First-principles data

C₆CdCs₂FeN₆ in Fm-3m, No. 225 by HSE -> volume per atom 20 A^3/atom